According to DFT-PBEsol, zinc-blende HfC in F-43m has a lattice parameter a of 4.994 Å, a density of 10.16 g/cm^3, an average nearest-neighbor distance ⟨dNN⟩ of 2.163 Å and an avg. distance from Hf to its 4 NNs of 2.163 Å. In experiments on HfC (face-centred cubic, Fm-3m), the density is 12.7 g/cm³ (theoretical density).

According to DFT-PBE, B1 hafnium mononitride has a lattice parameter a of 4.535 Å, a density of 13.71 g/cm^3, an average nearest-neighbor distance ⟨dNN⟩ of 2.267 Å and a shortest interatomic distance d_min of 2.267 Å. Experimentally, it has a = 4.5 Å (NaCl type) and a density of 13.7 g/cm³.

According to DFT-PBE, Li₂MoO₆Ti in R3 has a lattice parameter a of 5.107 Å and a lattice constant c of 13.76 Å.

At the DFT-PBEsol level, selenium substituting for arsenic in CuPt-ordered GaP₀.₅As₀.₅ in R3m (site fraction 1/7) shows a lattice parameter a of 3.937 Å, a lattice constant c of 19.33 Å, an average nearest-neighbor distance at the 4-coordinate dopant site of 2.532 Å and a volumetric strain based on volume per atom of 1.218 %.

According to DFT-PBEsol, HfReTa in Imma has a lattice parameter a of 5.283 Å, a lattice constant b of 5.474 Å, a lattice constant c of 7.501 Å, a density of 16.71 g/cm^3, an average nearest-neighbor distance ⟨dNN⟩ of 2.800 Å and an avg. distance from Ta to its 6 NNs of 2.693 Å.

According to DFT-PBE, antimony substituting for germanium (site 1 of 2) in GeN₄Si₂ in Pm (site fraction 1/4) has a lattice parameter a of 7.926 Å, a lattice constant b of 3.010 Å, a lattice constant c of 7.920 Å, an average nearest-neighbor distance at the 4-coordinate dopant site of 2.044 Å and a volumetric strain based on volume per atom of 3.846 %.

According to PBE+D3(BJ), antimony substituting for tellurium in PtTe in R-3m (7.14% Sb-doped) has a lattice parameter a of 3.965 Å, a lattice constant c of 19.63 Å, an average nearest-neighbor distance at the 3-coordinate dopant site of 2.611 Å and a volumetric strain based on volume per atom of -0.152 %.

At the DFT-PBE level, NRuV in I-4m2 shows a lattice parameter a of 4.044 Å, a lattice constant c of 8.087 Å, a density of 8.336 g/cm^3, an average nearest-neighbor distance ⟨dNN⟩ of 1.996 Å and a shortest interatomic distance d_min of 1.967 Å.

According to DFT-PBEsol, GePdPtSi in Pmn2₁ has a lattice parameter a of 3.578 Å, a lattice constant b of 5.686 Å and a lattice constant c of 6.048 Å.

At the DFT-PBEsol level, Al₃Zn₂ in Immm shows a lattice parameter a of 2.818 Å, a lattice constant b of 3.910 Å, a lattice constant c of 14.10 Å, a density of 4.527 g/cm^3, an average nearest-neighbor distance ⟨dNN⟩ of 2.785 Å and a shortest interatomic distance d_min of 2.785 Å.

According to DFT-PBEsol, CoAl in P63/mmc has a lattice parameter a of 2.683 Å, a lattice constant c of 7.689 Å, a density of 5.952 g/cm^3, an average nearest-neighbor distance ⟨dNN⟩ of 2.469 Å and a shortest interatomic distance d_min of 2.469 Å. In experiments on CoAl (Pm-3m), the density is 6.1 g/cm³.

At the DFT-PBEsol level, germanium substituting for indium (site 1 of 2) in AlIn₂O₆Sc in R3 (25% Ge-doped) shows a lattice parameter a of 5.241 Å, a lattice constant c of 14.05 Å, an average nearest-neighbor distance at the 6-coordinate dopant site of 2.153 Å and a volumetric strain based on volume per atom of -1.122 %.